compound & symmetry & system & theory & remark & E$_{form}$ [eV] \\
\hline
intermetallic TiCoAl & Cmcm, #63 & point defect V$_{\mathrm{Ti}}^{0}$, 36-site supercell, all Δμ = 0 relative to the elemental phases & SevenNet-0 (machine-learned potential) & - & 2.45 \\
cubic CdCsCl$_{3}$ & - & point defect H$_{\mathrm{i}}^{0}$, 35-site supercell, all Δμ = 0 relative to the elemental phases & DFT (LDA) & doubtful: it includes the strain energy of another functional's geometry & 0.68 \\
intermetallic Zr$_{10}$Ga$_{3}$Bi$_{3}$ & P$\bar{6}$2m, #189 & point defect V$_{\mathrm{Bi}}^{0}$, 32-site supercell, all Δμ = 0 relative to the elemental phases & PET-MAD-S 1.6 (machine-learned potential) & - & 2.95 \\
intermetallic Mo$_{5}$Cr$_{4}$ & I4/mmm, #139 & point defect V$_{\mathrm{Cr}}^{0}$, 27-atom supercell, Cr-rich conditions & DFT (LDA) & doubtful: it includes the strain energy of another functional's geometry & 2.92 \\
AgBiW2O8 & C2/m & neutral O vacancy (site 2 of 5), 24-atom cell, from the pure elements & DFT-PBEsol & - & 3.92 \\
ZrPS & C2/m, #12 & point defect V$_{\mathrm{S}}^{0}$, 30-site supercell, all Δμ = 0 relative to the elemental phases & DFT (LDA) & doubtful: it includes the strain energy of another functional's geometry & 3.32 \\
Cu3VS2Te2 & Cmm2 & neutral V-on-Te antisite, 32-atom cell, from the pure elements & SevenNet-0 (machine-learned potential) & - & 3.69 \\
Fr2MoCl6 & Fm-3m & neutral Fr vacancy, 36-atom cell, from the pure elements & MS0 & doubtful: it includes the strain energy of another functional's geometry & 3.77 \\